Calculations on the (100) surface of Ca3Cu2Al7 (C2/m) (4.5 Å thick) with DFT (PBEsol) yield a surface energy of 1.12 J/m2.
With r²SCAN+rVV10, we obtain for Ge_Al in RbAlC2O6 (R-3) (1/4 substitution) a substitution energy of 6.44 eV.
Calculations on the (010) surface of Ca3Al2Ge4 (C2/m) (8.2 Å thick) with PET-OMat-S (machine-learned potential) yield a surface energy of 0.81 J/m2.
With DFT (r2SCAN), we obtain for Al substituting for Zn in Hf4ZnInN2 (P-6m2) (1 in 4) a density of states within about 0.4 eV of the Fermi level of 0.313 states/eV per atom.
Calculations on the (010) surface of CuGaSTe (Cc) (8.0 Å thick) with hybrid DFT (HSE06) yield a surface energy of 0.35 J/m2.
Calculations on a neutral Au-on-Br antisite in K2AuBr4 (P4/mmm) (28-atom cell) with DFT (r2SCAN) yield a mean outward shift of the defect site's first shell of neighbours of -0.401 Å and a largest shift of a host atom of 0.887 Å.
With DFT (PBEsol), we obtain for the (100) surface of KNaLaNbO5 (P4/nmm) (11.5 Å film) an ionization potential of 4.24 eV.
Calculations on Se_I (site 3 of 3) in LuSbI6 (C2) (1/24 substitution) with r²SCAN+D3(BJ) yield a computed widest gap near the Fermi level of 2.340 eV and a computed gap between filled and empty levels of 0.189 eV.
Calculations on N_C (site 2 of 8) in WSi7C8 (Pm) (1/16 substitution) with GFN1-xTB (tight binding) yield a density of states within about 0.4 eV of the Fermi level of 0.116 states/eV per atom.
With DFT (PBEsol), we obtain for Mg2Pd3Sn2 (R3m) a density of states within about 0.2 eV of the Fermi level of 0.380 states/eV per atom, a shear modulus (Hill average) of 34.98 GPa, a Young's modulus (Hill average) of 94.45 GPa, an elastic constant C11 of 163.9 GPa, an elastic constant C12 of 92.93 GPa and an elastic constant C13 of 65.59 GPa.
Calculations on neutral Va_F (site 1 of 6) in BaRh2F12 (P-1) (30-atom supercell, referenced to the pure elements) with HSE06+D3(BJ) (remark: doubtful: it includes the strain energy of another functional's geometry) yield a formation energy of 1.87 eV.
With DFT (r2SCAN), we obtain for the (11-20) surface of Ir3RhCo4 (R3m) (6.6 Å film) a computed band gap of 0.00 eV.
With PET-OMat-S (machine-learned potential), we obtain for Fe2Co4NiPd3 (P1) a bulk modulus of 155 GPa.
With DFT (r2SCAN), we obtain for Ta8CuN9 (R3m) (middle pair) a density of states within about 0.4 eV of the Fermi level of 0.257 states/eV per atom and an interaction energy of the pair (negative for attraction) of 0.386 eV.
With DFT (r2SCAN), we obtain for NbReS2Te2 (Imm2) a density of states within about 0.4 eV of the Fermi level of 0.497 states/eV per atom.
With DFT (r2SCAN), we obtain for P_Se (next to 6 Pb) in Pb3SnS2Se2 (Pmm2) (1/8 substitution) a substitution energy of 1.84 eV.
Calculations on the (10-10) surface of Nb2PtAl3 (P63/mmc) (13.5 Å thick) with PET-MAD-S 1.6 (machine-learned potential) yield a surface energy of 2.12 J/m2.
With r²SCAN+SOC, we obtain for the (11-20) surface of MgZnIn (P-6m2) (6.9 Å thick) a surface energy of 0.66 J/m2.
With DFT (r2SCAN), we obtain for the (110) surface of CaRhN (P4/mmm) (5.0 Å thick) a surface energy of 0.80 J/m2.
With DFT (PBEsol), we obtain for Mg4SnSeS2Te2 (Pm) an onset of strong absorption (10 per μm) of 1.879 eV, a reflectance at 589 nm of 39.44 %, a refractive index at 589 nm of 4.159, an extinction coefficient at 589 nm of 0.924, a refractive index at 193 nm of 1.603 and an extinction coefficient at 193 nm of 2.492.
With BLYP, we obtain for Sb_Hg (site 1 of 2) in ordered Mg0.5Hg0.5Se (P1) (1/8 substitution) (remark: doubtful: it includes the strain energy of another functional's geometry) a substitution energy of 1.26 eV.
Calculations on a sheet of SnGeIn4Te8 (C2/m) (2L) with optB88-vdW yield an ionization potential of 5.13 eV.
Calculations on Ge_Al in ScNiAl (P31m) (1/9 substitution) with r²SCAN+SOC yield a substitution energy of -0.50 eV.
Calculations on neutral Va_Y in LaYPS (R3m) (supercell size: 52 atoms) with r²SCAN+SOC yield a density of states within about 0.4 eV of the Fermi level of 0.300 states/eV per atom.
Calculations on TaIr7 (Fm-3m) with r²SCAN+SOC yield a density of states within about 0.4 eV of the Fermi level of 0.718 states/eV per atom.
With HSE03, we obtain for AgInBi (F-43m) (remark: doubtful) a density of states within about 0.2 eV of the Fermi level of 0.546 states/eV per atom and a mean Fermi velocity of 8.896 10⁵ m/s.
Calculations on the (010) surface of Cs4RhO4 (C2/m) (6.6 Å thick) with AM05 yield a magnetic moment of 0.33 μB/atom.
Calculations on a substitutional bismuth impurity at the aluminum site in NiAs-type AlAs (4.17% Bi doping) with hybrid DFT (HSE06) yield a density of states within about 0.4 eV of the Fermi level of 0.148 states/eV per atom.
Calculations on MnCr2WO8 (Cmmm) with DFT (PBEsol) (remark: not the ground state) yield a formation energy of -1.98 eV/atom.
With PBEsol+DMFT, we obtain for Rh_Ni in wolframite-type NiMoO4 (1/4 substitution) (remark: not the ground state) a largest lasting moment of a d shell in the paramagnet of 1.809 μB and a largest instantaneous moment of a d shell of 1.872 μB.
Calculations on a sheet of MnC2O6 (R-3) (2L) with r²SCAN+rVV10 yield an ionization potential of 8.10 eV.
With hybrid DFT (HSE06), we obtain for the (110) surface of Co2PtNi2Al5 (P4/mmm) (4.0 Å thick) (remark: doubtful: it includes the strain energy of another functional's geometry) a surface energy of 2.03 J/m2.